Calculated properties

formula	symmetry	theory	result
IrCu3	P63/mmc	r²SCAN	density 12.97 g/cm³; mean distance to the nearest neighbour 2.575 Å; lattice constant a 5.190 Å; lattice constant c 4.201 Å; mean distance from the Ir site to its 12 nearest neighbours 2.592 Å
Zn3Mg3S2Te3Se	Cm	r²SCAN	density 4.169 g/cm³; mean distance to the nearest neighbour 2.501 Å; lattice constant a 18.24 Å; lattice constant b 4.208 Å; lattice constant c 8.484 Å; β of the conventional cell 103.5 °
PdPt2Se6	R-3	r²SCAN+rVV10	density 8.715 g/cm³; mean distance to the nearest neighbour 2.515 Å; lattice constant a 6.483 Å; lattice constant c 15.24 Å; mean distance from Pd to its 6 nearest neighbours 2.524 Å; mean distance from Pt to its 6 nearest neighbours 2.515 Å
Hg4As5P3	P1	r²SCAN	density 6.784 g/cm³; mean distance to the nearest neighbour 2.405 Å; lattice constant a 5.412 Å; lattice constant b 5.625 Å; lattice constant c 10.21 Å; mean distance from P to its 2 nearest neighbours 2.326 Å
Nb5VMo2	C2	PBEsol	density 8.965 g/cm³; mean distance to the nearest neighbour 2.711 Å; lattice constant a 5.524 Å; lattice constant b 9.092 Å; lattice constant c 5.544 Å; β of the conventional cell 109.8 °
ZnAgCu	I4mm	r²SCAN	density 9.293 g/cm³; mean distance to the nearest neighbour 2.574 Å; lattice constant a 2.900 Å; lattice constant c 10.06 Å; mean distance from the Zn site to its 12 nearest neighbours 2.717 Å
Hf2TaTiN2	Amm2	r²SCAN	density 12.07 g/cm³; mean distance to the nearest neighbour 2.132 Å; lattice constant a 3.153 Å; lattice constant b 7.557 Å; lattice constant c 7.090 Å; mean distance from the Ta site to its 3 nearest neighbours 2.167 Å
TiSc2Se4	Cmmm	PBEsol	density 5.094 g/cm³; mean distance to the nearest neighbour 2.628 Å; lattice constant a 7.652 Å; lattice constant b 10.47 Å; lattice constant c 3.692 Å; mean distance from the Ti site to its 6 nearest neighbours 2.628 Å